Computed values

transition-state theory on ωB97M-V//r2SCAN+rVV10 run on amorphous SiO₂ with 4.1 OH/nm², tricarbonyl(trimethylenemethane)ruthenium adsorbed on a full inhibitor layer of phenol (bound by phenol + OH* → C6H5O* + H2O; 4.1 per nm²), less one molecule per cell,, 1.45 nm² cell, gas at 10 Pa (remark: not checked against measurements; one patch of a glass that a learned potential made; the slab has a lower form; with estimated vibrations) finished: lg θeq for molecular adsorption at 250 °C, with no reactions considered = -7.6
transition-state theory on rev-vdW-DF2//r2SCAN+rVV10 run on amorphous HfO₂ with 6.7 OH/nm², reaction O-H* + HfCp(OMe)3 → O-Hf(C5H5)(OMe)2* + MeOH (HfCp(OMe)3 = (cyclopentadienyl)trimethoxohafnium) at a full inhibitor layer of bis(dimethylamino)dimethylsilane (bound by SiMe2(NMe2)2 + H* → SiC4H12N* + C2H7N; 1.7 per nm²), 1.19 nm² cell, gas at 10 Pa (remark: not checked against measurements; from a constrained structure, not a true saddle; includes a rearrangement of the surface; one patch of a glass that a learned potential made; the top may be a constrained point on the way into the layer; with estimated vibrations) finished: common logarithm of the forward reaction rate coefficient (per second, from the adsorbed state) at 250 °C = -0.7
transition-state theory on optB88-vdW//r2SCAN+rVV10 run on pristine Ru(0001), reaction Cu(hfac)2 → Cu(hfac)* + hfac* (Cu(hfac)2 = bis(hexafluoroacetylacetonato)copper), 1.57 nm² cell, gas at 10 Pa (remark: r2SCAN+rVV10 missed its lab check on sticking probabilities; a higher saddle may lie on the way; an unconfirmed saddle; crowded by its periodic images; the adsorbed molecule has a nearly broken bond; the product can fall back, so it assumes a further step that takes 1 s; with estimated vibrations) finished: lg(r_net / s⁻¹) per site, competing pathways excluded, T = 150 °C = -5.6, lg(r_net / s⁻¹) per site, competing pathways excluded, T = 250 °C = -4.3, lg(r_net / s⁻¹) per site, competing pathways excluded, T = 350 °C = -3.4, lg(r_net / s⁻¹) per site, competing pathways excluded, T = 450 °C = -2.7
transition-state theory on r2SCAN+rVV10 run on pristine W(110), dichlorobis(cyclopentadienyl)hafnium adsorbed on a full inhibitor layer of butanethiol (bound by BuSH → C4H9S* + ½ H2; 6.1 per nm²), 1.48 nm² cell, gas at 10 Pa (remark: not checked against measurements; with estimated vibrations) finished: lg θeq for molecular adsorption at 250 °C, with no reactions considered = -11.0